Computed values

compound & case & functional & remark & result \\
\hline
gaseous CF3CF2CHF2 & name: 1,1,1,2,2,3,3-heptafluoropropane & PBE0-D3(BJ)//ωB97X-D3(BJ) & not checked against measurements; the ion is at best metastable & adiabatic electron affinity EA_ad (pronounced bond stretching in the anion) -0.14 eV; anion VDE (highly stretched anion) 3.34 eV \\
gaseous SiMe2Cl & name: chlorodimethylsilicon & r2SCAN-D4//ωB97X-D3(BJ) & this method's mean absolute error is over its lab check's limit & EA (adiabatic) 1.31 eV \\